Calculated properties

As measured, unstrained BaO (NaCl type, Fm-3m) has a smallest direct gap of 3.98 eV (single crystal, 2 K, direct gap at X point). Within B3LYP, B8 baria (+2.4% uniaxial deformation along [11̄00], cell otherwise fixed) is found to have a calculated direct band gap of 4.243 eV, a ΔE vs. the undeformed cell of 3.946 meV per atom and a longitudinal stress in uniaxial tension (+) or compression (−) of 2.423 GPa. Within WC, monoclinic Cu₂InAlO₄ (space group No. 10) is found to have a calculated direct band gap of 1.166 eV. Within r2SCAN+D4, rhombohedral RbAgF₂ (space group No. 166) is found to have a calculated direct band gap of 3.848 eV. tetragonal In₄P₂AsSb (space group No. 115) was studied in sX-LDA (remark: doubtful: the gap is so narrow that the bands may be crossed or inverted), where its calculated direct band gap equals 0.087 eV. Within MS2, tetragonal Al₂Se₅ (space group No. 87) is found to have a calculated direct band gap of 2.143 eV. Within B3LYP, orthorhombic SnPb₃STe₃ (space group No. 25) (remark: doubtful) is found to have a calculated direct band gap of 1.170 eV. Zn3HgW2O8 (space group P1) (+2.4% uniaxial strain along [001], other dimensions held) was studied in rev-vdW-DF2, where its calculated direct band gap equals 1.447 eV. KTlAgTaSe4 (space group I222) was studied in TM, where its calculated direct band gap equals 1.881 eV.